compound; space group; functional; ΔH_f [eV per atom]
Sc7GaN8; I4/mmm; DFT-HSE06; -1.82